DFT results

r2SCAN+rVV10 run on ZrWS5 (Pc) finished: heat of formation = -1.19 eV/atom
r2SCAN+rVV10 run on Rh2WO7 (P21/c) finished: heat of formation = -1.48 eV/atom